First-principles data

amorphous Si3N4 with 4.3 NH2 and 4.3 NH per nm², C atom (in a molecule with no bond to the surface; bonded to 3 H and C) of intact adsorbed acetic acid, coverage 0.86 per nm² | r2SCAN on r2SCAN+rVV10 geometries (remark: one small patch, and a learned potential made the glass; the surface is metastable, as it has a lower form) | Bader atomic charge q(C) in the electronic ground state -0.02 e | final-state partial charge on C from Bader analysis, including the charge of the core hole -1.12 e | Bader electrons gained by the adsorbate upon core-hole creation (overestimates the charge transfer) 0.11
pristine Cu2O(111), C atom (in C11H19O2; bonded to 3 H and C; one of 6 alike) of reacted 2,2,6,6-tetramethyl-3,5-heptanedione (enol) (split into C11H19O2 (on Cu) and H (on O)), coverage 0.81 per nm² | r2SCAN on r2SCAN+rVV10 geometries (remark: another termination may be more stable; the surface is metastable, as it has a lower form; includes a rearrangement of the slab; other products may be lower) | Bader atomic charge q(C) in the electronic ground state -0.03 e | final-state partial charge on C from Bader analysis, including the charge of the core hole -1.12 e | Bader electrons gained by the adsorbate upon core-hole creation (overestimates the charge transfer) 0.14 | range (max − min) of C 1s shifts over like atoms in the initial-state approximation 0.26 eV